Crystal  Space group  Theory  Remark  Energy of formation [eV per atom]
MnNi5Cu2  I4/mmm  BEEF-vdW  doubtful: it includes the strain energy of another functional's geometry  0.0
Hg4S3Te  Pm  r2SCAN meta-GGA  -  -0.2